Calculated properties

compound; system; functional; remark; result
Si0.5Ge0.5(100) with coadsorbed OH (on every dimer Si) and H (on every dimer Ge) in an alternating-side pattern along the row; etch step (*Ge)(*GeH)(*Si)Si(OH) + HCl(g) → (*Ge)(*GeH)(*Si)SiCl + H2O(g) (HCl replacing OH), attack on the 1.66 Å bond of Si, initial distances to O, Si, Ge and Ge of 1.66, 2.36, 2.40 and 2.47 Å respectively, 1.22 nm² slab cell; rev-vdW-DF2//r2SCAN+rVV10; "r2SCAN+rVV10 missed its lab check on barriers; one random arrangement of the alloy"; "activation barrier (from the adsorbed state) 0.72 eV; transition-state energy (relative to the separated reactants) 0.25 eV; reverse barrier (from the adsorbed products) 0.89 eV"
amorphous SiO2 with 4.1 F per nm²; "etch step (*O)SiF3 + H2O(g) → *OH + SiF3(OH)(g) (H2O breaking the last Si-O back bond; once the site has reacted with 1 HF), at the Si that starts bonded to F at 1.56, F at 1.57, F at 1.57 and O at 1.61 Å, whose 1.61 Å bond breaks, 1.45 nm² cell"; HSE06-D3(BJ)//r2SCAN+rVV10; "r2SCAN+rVV10 missed its lab check on barriers; one patch of a glass that a learned potential made; one site of one small amorphous model; the surface is metastable, as it has a lower form"; "activation barrier (from the adsorbed state) 0.94 eV; transition-state energy (relative to the separated reactants) 0.67 eV; reverse barrier (from the adsorbed products) 1.21 eV; overall barrier (largest rise from any state to a later one, desorption included) 0.94 eV"
Si(100)-2×1 with the dangling bond of every dimer atom saturated by one F; "etch step (*Si)2(*SiF)SiF + HF(g) → (*Si)2SiF2 + *SiHF (HF breaking the Si-Si dimer bond; doped with As; As in place of a subsurface Si, two bonds from the site), periodic slab with a lateral area of 1.18 nm²"; RPBE//r2SCAN+rVV10; "r2SCAN+rVV10 missed its lab check on barriers; a state is metallic, and so sensitive to the k-mesh; for very heavy doping, and the dopant's effect is uncertain by about 0.1 eV"; "activation barrier (from the adsorbed state) 1.54 eV; transition-state energy (relative to the separated reactants) 1.54 eV; reverse barrier 2.34 eV"
slab of Ge(111) whose top-layer atoms are each capped with one Cl; etch step (*Ge)3GeCl + H2O(g) + H2O(g) → (*Ge)3Ge(OH) + HCl(g) + H2O(g) (H2O replacing Cl, with a second H2O as the proton's relay), periodic slab with a lateral area of 1.25 nm²; HSE06-D3(BJ)//r2SCAN+rVV10 with a CCSD(T) cluster correction; "r2SCAN+rVV10 missed its lab check on barriers; a lower path may exist"; "activation barrier (from the adsorbed state) 0.96 eV; transition-state energy (relative to the separated reactants) 0.56 eV; reverse barrier (from the adsorbed products) 0.57 eV; overall barrier (largest rise from any state to a later one, desorption included) 0.96 eV"
β-Si3N4(0001) with 6.0 OH and 6.0 NH per nm²; reaction RuCpEt(CO)2 → Ru(C5H5)Et(CO)* + CO (RuCpEt(CO)2 = dicarbonyl(cyclopentadienyl)(ethyl)ruthenium), 1.50 nm² cell; rev-vdW-DF2//r2SCAN+rVV10; "r2SCAN+rVV10 missed its lab check on barriers; the slab has a lower form"; "activation barrier (from the adsorbed state) 2.11 eV; transition-state energy (relative to the separated reactants) 1.53 eV"
bare alpha-Al2O3(0001); etch step CCl4(g) → CCl3 (near the surface, with no covalent bond to it) + Cl (on 1 Al), where the CCl3 is held as a cation (CCl4 breaking its C-Cl bond), lateral cell area of 1.37 nm²; r2SCAN+rVV10; not checked against measurements; "activation barrier (from the adsorbed state) 0.33 eV; transition-state energy (relative to the separated reactants) -0.41 eV; overall barrier (largest rise from any state to a later one) 0.33 eV"
0.50 ML O/W(110) in the (2×1) phase (3-fold hollow sites); reaction MoF6 → MoF5* + F*, lateral cell area: 1.13 nm²; r2SCAN+rVV10; "this method missed its lab check on barriers; includes a rearrangement of the surface"; activation barrier (from the adsorbed state) 0.10 eV
otherwise H-covered Si(001)-2×1; "reaction SiHCl3(g) → SiHCl2* + Cl* (dissociative adsorption; SiHCl2 goes to the C atom and Cl to the Si atom) at the two atoms of one dimer (bare Si and bare C), 2.36 nm² cell"; rev-vdW-DF2//r2SCAN+rVV10; r2SCAN+rVV10 missed its lab check on barriers; "activation barrier (from the adsorbed state) 0.24 eV; transition-state energy (relative to the separated reactants) -0.16 eV; reverse barrier 2.21 eV; overall barrier (largest rise from any state to a later one) 0.24 eV"
clean InP(001)-2×4 with mixed dimers; "reaction Al(CH3)3(g) → Al(CH3)2* + CH3* (dissociative adsorption; Al(CH3)2 goes to the P atom and CH3 to the In atom) at the two atoms of one dimer (bare In and bare P), 2.77 nm² cell"; ωB97M-V//r2SCAN+rVV10; r2SCAN+rVV10 missed its lab check on barriers; "activation barrier (from the adsorbed state) 0.03 eV; transition-state energy (relative to the separated reactants) -1.12 eV; reverse barrier 0.00 eV"
clean Ru(0001); "reaction tBuCOOH → C5H9O2* + H* (by C-H scission; tBuCOOH = pivalic acid), lateral cell area: 1.01 nm²"; RPBE//r2SCAN+rVV10; r2SCAN+rVV10 missed its lab check on barriers; "activation barrier (from the adsorbed state) 1.53 eV; transition-state energy (relative to the separated reactants) 1.39 eV"
hydrogen-covered Si(001)-(2×1) surface, apart from the reaction site, with one tin atom directly underneath that site; reaction SiH2Cl2(g) → SiH2Cl* + Cl* (dissociative adsorption) at the two atoms of one dimer (bare Si and bare Si), 2.36 nm² slab cell; r2SCAN+rVV10; this method missed its lab check on barriers; "activation barrier (from the adsorbed state) 0.06 eV; transition-state energy (relative to the separated reactants) -0.34 eV; reverse barrier 2.02 eV; overall barrier (largest rise from any state to a later one) 0.06 eV"
adsorbate-free monoclinic HfO2(-111); reaction SiMe3Cl → SiMe3* + Cl* (dissociative adsorption), 1.31 nm² slab cell; r2SCAN+rVV10; "this method missed its lab check on barriers; a lower path may exist"; "activation barrier (from the adsorbed state) 0.44 eV; transition-state energy (relative to the separated reactants) -0.40 eV; reverse barrier 1.81 eV; overall barrier (largest rise from any state to a later one) 0.44 eV"
otherwise clean Si0.25Ge0.75(001) in its 2×1 reconstruction; reaction Cl* + H* → HCl(g) (recombinative desorption) at the two atoms of one dimer (Si-Cl and Si-H), 2.51 nm² slab cell; rev-vdW-DF2//r2SCAN+rVV10; "r2SCAN+rVV10 missed its lab check on barriers; a lower path may exist; no saddle was found; one random arrangement of the alloy"; activation barrier 2.56 eV
otherwise clean Si(001)-(2×1) with one P substituent in the nearest equivalent top site unbonded to the site; reaction H* + H* → H2(g) (recombinative desorption) at the two atoms of one dimer (Si-H and Si-H), 2.36 nm² slab cell; HSE06-D3(BJ)//r2SCAN+rVV10; r2SCAN+rVV10 missed its lab check on barriers; "activation barrier 2.53 eV; reverse barrier (from the adsorbed products) 0.52 eV"
MgF2 (110) surface; ligand transfer F* + SiCl2(CH3)2 → Cl* + SiFCl(CH3)2, which hands Cl to a top Mg atom (originally bonded to 5 F), lateral cell area of 1.58 nm²; rev-vdW-DF2//r2SCAN+rVV10; r2SCAN+rVV10 missed its lab check on barriers; "activation barrier (from the adsorbed state) 0.85 eV; transition-state energy (relative to the separated reactants) -0.03 eV; reverse barrier (from the adsorbed products) 0.65 eV"
clean Mo(110); "reaction C2H3O* + H2O → C2H4O + OH* at a full inhibitor layer of acetic acid (bound by AcOH → C2H3O* + O* + ½ H2; 3.9 per nm²), lateral cell area: 1.54 nm²"; rev-vdW-DF2//r2SCAN+rVV10; r2SCAN+rVV10 missed its lab check on layers' densities and losses; "activation barrier (from the adsorbed state) 0.81 eV; transition-state energy (relative to the separated reactants) 0.36 eV; reaction energy (from the separated reactants to the adsorbed products) -0.43 eV; reaction energy (from the separated reactants to the separated products) 0.66 eV; reaction energy (from the separated reactants to the separated products, with the surface annealed) 0.11 eV; desorption energy of the gaseous product 1.10 eV"
hydroxylated bixbyite In2O3(111) with 3.4×10¹⁴ cm⁻² bridging OH groups; reaction O-H* + ZnCl2 → O-ZnCl* + HCl (first ligand exchange), 1.78 nm² slab cell; HSE06-D3(BJ)//r2SCAN+rVV10; r2SCAN+rVV10 missed its lab check on barriers; "activation barrier (from the adsorbed state) 2.31 eV; transition-state energy (relative to the separated reactants) -0.28 eV; reverse barrier (from an intermediate) 0.49 eV; overall barrier (largest rise from any state to a later one, desorption included) 2.44 eV"
(100) ScF3 at the fivefold site; ligand transfer F* + BCl3 → Cl* + BFCl2, which hands Cl to a top Sc atom (originally bonded to 5 F), lateral cell area of 1.62 nm²; r2SCAN+rVV10; "this method missed its lab check on barriers; a higher saddle may lie on the way; a lower path may exist"; "activation barrier (from the adsorbed state) 0.25 eV; overall barrier (largest rise from any state to a later one, desorption included) 1.30 eV"
hydroxylated β-Ga2O3(010), with 5.8 terminal OH and 5.8 bridging OH per nm²; "reaction (O)2GaEt* + H2O → (O)2Ga(OH)* + C2H6 (co-reactant's ligand exchange; following O-H* + GaEt3 → O-GaEt2* + C2H6 and then O-H* + O-GaEt2* → (O)2GaEt* + C2H6; the grafted Ga is bonded to two O and two OH of the surface), 1.37 nm² cell"; RPBE//r2SCAN+rVV10; "r2SCAN+rVV10 missed its lab check on barriers; a higher saddle may lie on the way; the barrier may be largely the molecule's release from another site"; "activation barrier (from the adsorbed state) 1.52 eV; transition-state energy (relative to the separated reactants) 1.14 eV; reverse barrier (from the adsorbed products) 1.26 eV"
clean Cu(111); reaction SiMe3(NHSiMe3) → SiMe3* + NHSiMe3* (SiMe3(NHSiMe3) = hexamethyldisilazane), lateral cell area: 0.88 nm²; optB88-vdW//r2SCAN+rVV10; "r2SCAN+rVV10 missed its lab check on barriers; crowded by its periodic images"; "activation barrier (from the adsorbed state) 1.80 eV; transition-state energy (relative to the separated reactants) 0.94 eV"
hydroxylated monoclinic ZrO2(-111), with 4.5 bridging OH per nm²; reaction Ru(EtCp)2 → Ru(EtCp)* + EtCp* (Ru(EtCp)2 = bis(ethylcyclopentadienyl)ruthenium), 1.33 nm² cell; HSE06-D3(BJ)//r2SCAN+rVV10; "r2SCAN+rVV10 missed its lab check on barriers; the saddle may be that of another motion"; "activation barrier (from the adsorbed state) 2.50 eV; transition-state energy (relative to the separated reactants) 1.18 eV"
bare Ir(111); "reaction Co(C5H5)(CO)* → Co(C5H5)* + CO* (further dissociation; following CoCp(CO)2 → Co(C5H5)(CO)* + CO*; the grafted Co is bonded to three Ir of the surface), 1.02 nm² cell"; r2SCAN+rVV10; "not checked against measurements; a structure isn't fully relaxed; other bonds change too; the saddle may be that of another motion"; "activation barrier (from the start of the path) 0.13 eV; reverse barrier 0.62 eV; overall barrier (largest rise from any state to a later one) 0.13 eV"